First-principles data

Ag2HgSiS4 (Pmn2_1, No. 31), (120) surface, Ag-terminated, with S, Hg (out of HgS), S (out of HgS) and S beneath, from the bulk band edges by HSE06 hybrid DFT => E_vac − E_CBM 4.29 eV
C12H10MgO5S (C2/c, No. 15), (010) surface, S-terminated, with 2 O beneath, from the bulk band edges by r2SCAN+rVV10 => E_vac − E_CBM 2.55 eV
dysprosia (Dy2O3) (Ia-3, No. 206), (110) surface, DyO2-terminated, with O beneath, from the bulk band edges by r2SCAN meta-GGA (remark: 4f levels left out) => E_vac − E_CBM 0.84 eV
MgCdGe2P4 (I-4, No. 82), (101) surface, terminated by a half layer of P, with Mg beneath, from the bulk band edges by r2SCAN meta-GGA => E_vac − E_CBM 3.16 eV
PbSb2O6-type strontium metaantimonate, (10-11) surface, O-terminated, with O and Sb beneath, from the bulk band edges by HSE06 hybrid DFT => E_vac − E_CBM 3.92 eV
half-Heusler TiPtSn, (100) surface, Pt-terminated, with TiSn beneath, from the bulk band edges by HSE06 hybrid DFT => E_vac − E_CBM 3.72 eV
potassium μ-oxo-bis(pentachlororuthenate(IV)) (K4Ru2OCl10) (I4/mmm, No. 139), (001) surface, terminated by a half layer of K, with Cl beneath, from the bulk band edges by r2SCAN+rVV10 => E_vac − E_CBM 4.54 eV
olivine ferric phosphate (Pnma, No. 62), (101) surface, terminated by 2 O, with O beneath, from the bulk band edges by r2SCAN+U => E_vac − E_CBM 5.66 eV
C22H18CuLu2N2O18 (P-1), (01-1) surface, ending in H (out of CH) over 3 H (out of CH4), C, CH (out of CH4), C (out of CH) and H, from the bulk band edges by r2SCAN+rVV10 => E_vac − E_CBM 3.27 eV
ordered MgSe0.75S0.25 (Pmn2_1, No. 31), (010) surface, Mg2SeS-terminated, with Mg2Se2 beneath, from the bulk band edges by HSE06 hybrid DFT => E_vac − E_CBM 3.05 eV
KSi2P3 (C2/c, No. 15), (001) surface, P-terminated, with K beneath, from the bulk band edges by r2SCAN meta-GGA => E_vac − E_CBM 3.26 eV
CaPb2UO6 (P2_1/c, No. 14), (010) surface, O-terminated, with O beneath, from the bulk band edges by HSE06 hybrid DFT => E_vac − E_CBM 3.09 eV
BaSrCa2Se4 (P2/m), (111) surface, ending in BaSrCa2Se4 over BaSrCa2Se4, from the bulk band edges by HSE06 hybrid DFT => E_vac − E_CBM 2.15 eV
BaZn(BO3)F (P-6, No. 174), (11-22) surface, O-terminated, with BaZnBF beneath, from the bulk band edges by r2SCAN meta-GGA => E_vac − E_CBM 1.88 eV
Pb2PdBr6 (P2_1/c, No. 14), (111) surface, Br-terminated, with Br and Br beneath, from the bulk band edges by r2SCAN+rVV10 => E_vac − E_CBM 5.26 eV
strontium trisulfide (SrS3) (P-42_1m, No. 113), (100) surface, S-terminated, with SrS beneath, from the bulk band edges by r2SCAN meta-GGA => E_vac − E_CBM 3.95 eV
Mg6HfS8 (Fm-3m, No. 225), (100) surface, Mg2HfS4-terminated, with Mg4S4 beneath, from the bulk band edges by r2SCAN meta-GGA => E_vac − E_CBM 3.06 eV
DyP5 (P2_1/m, No. 11), (010) surface, P-terminated, with P and P beneath, from the bulk band edges by r2SCAN meta-GGA (remark: 4f levels left out) => E_vac − E_CBM 5.07 eV
Sc2MoO6 (P42/mnm), (110) surface, ending in O over 2 O, from the bulk band edges by HSE06 hybrid DFT => E_vac − E_CBM 5.08 eV
BaCuP2O7 (P-1), (01-1) surface, ending in O over O, Ba and CuPO2, from the bulk band edges by r2SCAN meta-GGA => E_vac − E_CBM 4.39 eV
cesium tungstate (Cs2WO4) (Pnma, No. 62), (100) surface, Cs-terminated, with 3 O, W and CsO beneath, from the bulk band edges by HSE06 hybrid DFT => E_vac − E_CBM 0.82 eV
Zn4B6O12Se (I-43m, No. 217), (100) surface, terminated by a half layer of B, with 2 Zn beneath, from the bulk band edges by r2SCAN meta-GGA => E_vac − E_CBM 2.64 eV
CuBSeS (I2_12_12_1, No. 24), (110) surface, Se-terminated, with CuB beneath, from the bulk band edges by HSE06 hybrid DFT => E_vac − E_CBM 3.10 eV
CdS (R3m), (10-14) surface, ending in Cd over S, from the bulk band edges by r2SCAN+rVV10 => E_vac − E_CBM 4.97 eV [experiment: CdS (P63mc): electron affinity = 4.5 eV (n-type)]
Y2ZnS4 (Pnma), (100) surface, ending in Y over 2 S, from the bulk band edges by r2SCAN meta-GGA => E_vac − E_CBM 3.91 eV
AgCu2TaS4 (P-42m, No. 111), (101) surface, terminated by a half layer of AgCu, with S beneath, from the bulk band edges by HSE06 hybrid DFT => E_vac − E_CBM 3.27 eV
Bi5Ga3Cl12 (R-3c), (0001) surface, ending in Bi over 3 Cl, from the bulk band edges by r2SCAN+rVV10 => E_vac − E_CBM 4.54 eV
CaY2O4 (Pnma), (101) surface, ending in O (out of YO) over O, Y (out of YO) and Ca, from the bulk band edges by HSE06 hybrid DFT => E_vac − E_CBM 1.29 eV
alpha-sodium monouranate, (100) surface, O-terminated, with O and Na beneath, from the bulk band edges by HSE06 hybrid DFT => E_vac − E_CBM 3.24 eV
La4Bi2S9 (Pnma, No. 62), (100) surface, terminated by a half layer of S, with S, La, BiS, Bi, S, S, S, S, La, La, La, S, S, S, S, La, La, La, S, S, S, S, Bi, BiS, La, S, 2 S and S beneath, from the bulk band edges by r2SCAN+rVV10 => E_vac − E_CBM 4.55 eV
LaNiO2(O2) (P-1), (110) surface, ending in O over O and LaNi, from the bulk band edges by HSE06 hybrid DFT => E_vac − E_CBM 3.80 eV
LiSrBS3 (Pnma, No. 62), (001) surface, terminated by 3 S, with SrB beneath, from the bulk band edges by HSE06 hybrid DFT => E_vac − E_CBM 3.13 eV